low-density amorphous InGaZnO4 (4.75 g/cm³), In atom (bonded to 5 O at 2.05 to 2.19 Å), defect-free, quenched sample 1 by r²SCAN with semicore states (remark: such values missed their lab check, which had only other elements; a learned potential made the glass) => C_Q(¹¹⁵In) 363 MHz
TiSi2O6 (amorphous), reaction Ti-O + H2O → Ti-OH + H-O of one molecule with one Ti-O bond, at one 1.79 Å bond picked as typical, with the attacked Ti bonded to 4 O, and the leaving O to 1 Si and 1 Ti at an angle of 165° to the bond by rev-vdW-DF2 on r²SCAN+rVV10 geometries (remark: barely checked against measurements; a learned potential made the glass; other bonds change too; probably about 0.2 eV too low, to judge by coupled cluster on molecules; the search is unsure in glasses with a metal; the attacked bond doesn't fully break; counted from a lower form of the glass) => energy of the activated complex relative to the free gas and the bare glass 0.52 eV
clean monoclinic HfO2(-111), ordered monolayer of the amine C10H6F17N (R-NH2 → RNH2*, R = 1H,1H,2H,2H-perfluorodecyl), 3.44 molecules per nm², 3 per cell by BEEF-vdW on rev-vdW-DF2 geometries (remark: this kind of calculation missed its lab check; such changes were mostly too negative) => surface-dipole contribution to the work function change on coating (vacuum-level step, no band bending) -1.24 eV
a-SiO2 surface at a coverage of 4.1 OH/nm², band of the C-H stretch of CH bonded to two C and Hf (5 modes per cell) at the reacting site before the step O-H* + O-Hf(C5H5)(NMe2)2* → (O)2Hf(C5H5)(NMe2)* + HNMe2 (earlier: HfCp(NMe2)3 binds at O-H and loses NMe2 as HNMe2), 1.5 nm² cell by r²SCAN+rVV10 (remark: one small patch, and a learned potential made the glass) => bond length averaged over the stretching bonds 1.081 Å, Cartesian spring constant between the bonded atoms along the internuclear axis 33.6 eV/Å²
perovskite CaTiO3:Y,F (1 Y_Ti + 1 F_O per 8 f.u.), lowest arrangement found, stress-free, space group P1, pseudocubic axes a ≤ b ≤ c by PBEsol on r²SCAN+rVV10 geometries (remark: not checked against measurements) => mean Born effective charge Z*_aa of Y 4.83 e, site-averaged b-axis Born effective charge of yttrium 4.97 e, mean cc component of the Born effective charge tensor of Y 3.87 e, mean Born effective charge Z*_aa of O -2.89 e, site-averaged b-axis Born effective charge of oxygen -2.88 e, mean cc component of the Born effective charge tensor of O -2.74 e
CCHCCCH(C)O* on Ru(10-15) by RPBE//rev-vdW-DF2 (remark: the same calculation in rev-vdW-DF2 missed its lab check) => formation energy relative to CH4(g), H2O(g) and H2(g) 9.43 eV
non-crystalline In–Ga–Zn oxide with [In]:[Ga]:[Zn] = 2:1:1, In atom (bonded to 6 O at 2.07 to 2.33 Å), defect-free, quenched sample 2 by r²SCAN with semicore states (remark: such values missed their lab check, which had only other elements; a learned potential made the glass) => C_Q(¹¹⁵In) 211 MHz
bare Mo(110), reaction MoO2Cl2 → MoO2Cl* + Cl* at a full inhibitor layer of N,N-dimethylaniline (bound by PhNMe2 → C8H10N* + ½ H2; 2.0 per nm²), 1.54 nm² cell by rev-vdW-DF2//r²SCAN+rVV10 (remark: not checked against measurements) => reaction energy before product desorption, relative to the separated reactants -1.75 eV
isolated neutral Sr–Nb atom pair, lowest electronic state found by scalar-relativistic r²SCAN => E(next) − E(lowest) for the electron configurations found at R = 1.8 Å 0.12 eV, E(next) − E(lowest) for the electron configurations found at R = 2 Å 0.30 eV, E(next) − E(lowest) for the electron configurations found at R = 2.2 Å 0.50 eV, E(next) − E(lowest) for the electron configurations found at R = 2.4 Å 0.34 eV, E(next) − E(lowest) for the electron configurations found at R = 2.6 Å 0.30 eV
amorphous Al2O3 with 7.2×10¹⁴ OH/cm², inhibitor layer of chlorotrimethylsilane (bound by SiMe3Cl + H* → SiC3H9* + HCl), 1.11 nm² cell by optB88-vdW//r²SCAN+rVV10 (remark: r2SCAN+rVV10 missed its lab check on layers' densities and losses; one patch of a glass that a learned potential made; the slab has a lower form) => mean reaction energy of the molecules added between 0 and 0.9 per nm² -0.49 eV, mean reaction energy of the molecules added between 0.9 and 1.8 per nm² -0.52 eV, mean reaction energy of the molecules added between 1.8 and 2.7 per nm² -0.46 eV, mean reaction energy of the molecules added between 2.7 and 3.6 per nm² 0.31 eV
Ge–O bond cleavage in Ge(OH)3-OGe(OH)3 (a cluster model of GeO2) by F⁻ in aqueous solution, 3 further explicit waters, etchant at 1 mol/L, an alternative to the lowest path found, associative path by ωB97M-V/C-PCM//B3LYP-D4 (remark: this method missed its lab check) => effective activation Gibbs energy at 25 °C (maximum rise above the lowest preceding minimum, reactants included) 78.5 kJ/mol
Ir(111) surface with a 1/4 ML (2×2) oxygen overlayer in fcc hollow sites, O atom (in C5MoO5; bonded to C; O-C 1.13 Å) of reacted Mo(CO)6 (split into C5MoO5 (on Ir and O) and CO (on Ir)), coverage 0.98 per nm² by r²SCAN ΔSCF on r²SCAN+rVV10 geometries (remark: its lab check passed, but had no case like this; other products may be lower; a charge-transfer final state, so the main line may lie higher) => O 1s BE (vs. E_F, one-point calibration to experiment) 532.71 eV
a-Si3N4 with 4.3 NH2/nm² and 4.3 NH/nm², reaction [C5H9O2]* + HfCp(NMe2)3 → NMe2* + [C5H9O2]Hf(C5H5)(NMe2)2 (HfCp(NMe2)3 = (cyclopentadienyl)tris(dimethylamido)hafnium) at a full inhibitor layer of pivalic acid (bound by tBuCOOH + NH2* → C5H9O2* + NH3; 3.4 per nm²), 1.16 nm² cell, gas at 10 Pa by transition-state theory on rev-vdW-DF2//r²SCAN+rVV10 (remark: not checked against measurements; from a constrained structure, not a true saddle; its edge-sharing tetrahedra may be unusually reactive; one patch of a glass that a learned potential made; other bonds change too; the slab has a lower form; with estimated vibrations) => Arrhenius activation energy referenced to the adsorbed state at 250 °C 6.68 eV, base-10 logarithm of the unimolecular rate constant from the adsorbed state in s⁻¹ at 250 °C -53.4, log10 of the reaction probability at 250 °C -67.1
gas-phase reaction HfCl4 + SiH3NHSiH3 → Hf(N(SiH3)2)Cl3 + HCl, second reactant: a molecular model of an imide bridge; surface modeled: silicon nitride by r²SCAN-D4//ωB97X-D3(BJ) (remark: not checked against measurements; the saddle lies below the separated products; another of the model's groups binds in the highest saddle, which may lie too low) => ΔH‡(298 K) relative to separated reactants on the singlet surface 57.3 kJ/mol
gaseous V(NH2)4⁻, triplet, anion of: tetraamidovanadium by ωB97M-V//ωB97X-D3(BJ) (remark: the singlet is spin-contaminated, so the true gap is probably about twice this) => E(singlet) − E(triplet) 0.49 eV
TaC(100)-supported Cu_5 cluster (bare support), lowest flat-lying form by r²SCAN+rVV10 => minimum Cu–Cu distance within the cluster 2.36 Å, closest contact with a surface C atom 1.97 Å, cluster net charge from Bader analysis -0.05 e, net Hirshfeld spin moment of the cluster 0.0 μB, adhesion energy from a single-point free-cluster reference at the supported geometry (positive if bound) 9.77 eV